Computed values

DD-r2SCAN run on monoclinic HfO2, complex of Ba replacing Hf and Ta replacing Hf (BaHf–TaHf), net spin moment: 1 μB for charge 0, 0 μB for charge -1, metastable defect configuration for charge -1 (remark: one charge is never the lowest (negative U); such values missed their lab check) finished: FWHM at 0 K of the luminescence from electron capture by a centre of charge 0 = 0.56 eV
harmonic transition-state theory on optB88-vdW//rev-vdW-DF2 run on SiH3SiH2(ads) → SiH3(ads) + SiH2(ads) on NiSi(010) (Ni–Si termination, axis order b < a < c) (remark: the same calculation in rev-vdW-DF2 missed its lab check on barriers; a pose with a barely broken bond is lower; further bonds break past the saddle) finished: common logarithm of the rate constant of the back reaction in s⁻¹ per site, at 300 °C and unit coverages = 5.8